Calculated properties

crystal; symmetry; system; theory; remark; result
Cd1 S2 Sn1; R3m, No. 160; 2D form, 3 layers; PBE0@PBE; doubtful; ionization energy 7.23 eV
ordered W0.5Mo0.5Se2; Pmma, No. 51; 2D form, 4 layers; HSE06; -; electron affinity 3.86 eV
SnGeSi14; Amm2; -; PET-MAD-S 1.6 (machine-learned potential); -; bulk modulus 82 GPa
Ag3SbSe3; R3c; -; AM05; doubtful: the gap is so narrow that the bands may be crossed or inverted; calculated band gap 0.07 eV